tetragonal Zn4TeSe2S (space group P-42m), neutral Se antisite on the S site, 32-atom cell, from the pure elements
functional: PBEsol
defect formation energy: 0.19 eV

trigonal InGa5P2As4 (space group P3m1), neutral Ga vacancy defect (site 2 of 5), 36-atom cell, from the pure elements
functional: PBE
remark: doubtful: it includes the strain energy of another functional's geometry
defect formation energy: 2.76 eV

monoclinic Ga2Se3, neutral Se vacancy defect (site 3 of 3), 30-atom cell, Se-rich
functional: PBEsol
remark: doubtful: it includes the strain energy of another functional's geometry
defect formation energy: 2.67 eV

tetragonal YSc4N5 (space group I4/m), neutral Y vacancy defect, 40-atom cell, from the pure elements
functional: PBEsol
defect formation energy: 8.83 eV

In3GaSe3S (space group P3m1), neutral S-on-Se antisite (site 1 of 3), 32-atom cell, from the pure elements
functional: PET-OMAD-S+D3(BJ) (machine-learned potential)
defect formation energy: -0.36 eV

tetragonal WGeSi (space group I4mm), neutral Ge antisite on the W site, 27-atom cell, from the pure elements
functional: WC
remark: doubtful: it includes the strain energy of another functional's geometry
defect formation energy: 3.97 eV

monoclinic ordered Bi2Se1.5Te1.5 (space group Cm), neutral Te antisite on the Bi site (site 3 of 4), 30-atom cell, from the pure elements
functional: PET-OMat-S+D3(BJ) (machine-learned potential)
defect formation energy: 1.11 eV

D023 ZrAl3 (space group I4/mmm), neutral Zr vacancy defect, 40-atom cell, Al-rich
functional: LDA
remark: doubtful: it includes the strain energy of another functional's geometry
defect formation energy: 0.88 eV

rhombohedral YSc2Al2N5 (space group R3m), neutral Sc vacancy defect (site 1 of 2), 40-atom cell, from the pure elements
functional: PBEsol
defect formation energy: 9.77 eV

orthorhombic MgInAlO4 (space group Imma), neutral Mg vacancy defect, 28-atom cell, from the pure elements
functional: PBEsol
defect formation energy: 8.54 eV

MnP-type PtSi, neutral Si vacancy defect, under -2% of biaxial strain in the (001) plane, 32-atom cell, Pt-rich
functional: PBEsol
defect formation energy: -0.91 eV

tetragonal ordered Cd0.5Hg0.5I2 (space group P-4m2), neutral Hg antisite on the Cd site, 24-atom cell, from the pure elements
functional: PET-MAD-S 1.6+D3(BJ) (machine-learned potential)
defect formation energy: 1.02 eV